Calculated properties

crystal & space group & case & theory & remark & result \\
\hline
RuCu5 & C2/m & - & HSE06 hybrid DFT & doubtful: it includes the strain energy of another functional's geometry & E_f 0.15 eV/atom \\
TiTe & Pnma & Cl atom occupying a Te lattice site (Cl_Te), 1-in-16 replacement & HSE06 hybrid DFT & doubtful: it includes the strain energy of another functional's geometry & substitution energy E_sub 0.17 eV \\
Fe3Co2Ni3 & P4mm & (110) surface, 5.2 Å thick film & GAM & - & theoretical E_g 0.00 eV \\
SrInP & P4/nmm & (110) surface, 9.1 Å thick film & vdW-DF-C09 & - & workfunction 3.55 eV \\